Computed values

Task: estimate the DFT (PBEsol) result for K2PbSSe (P21/m).
Answer: volume 35 Å³ per atom

Q: What does SOGGA give for CoNbO3 (R-3, no. 148)?
A: The volume is 10 Å³ per atom.